Crystal  Space group  Functional  Phonon energy below which half of the resistivity at 77 K lies [meV]
Al₃Hf₄  P6/mmm  r2SCAN  14
As₂Ba₂NRu₂  C2/m  r2SCAN  13
Hf6NiGa2  P-62m  PBEsol with spin–orbit coupling  7.1
W3Mo  P4/mmm  r2SCAN  20
In₂IrNd  Cmcm  r2SCAN  8.9
CuIn₃La₃Pd₂  P-62m  r2SCAN  10
CuDyPb  P6₃mc  r2SCAN  12
La3Mg3Pt2Cu  P-62m  r2SCAN  9.1
Zr7As4  C2/m  PBEsol  14
cubic Laves phase Cr₂Nb  -  r2SCAN  18
mitrofanovite Pt₃Te₄  -  PBEsol with spin–orbit coupling  9.6
CaPd4Si2  P42/mnm  r2SCAN  12
S₂Sc₄Se₃  C2/m  r2SCAN  17
Ga₉Rh₂  Pc  PBEsol  9.0
PdPtAuIn  Pmmm  PBEsol with spin–orbit coupling  10
TbRhSn  P-62m  r2SCAN  3.1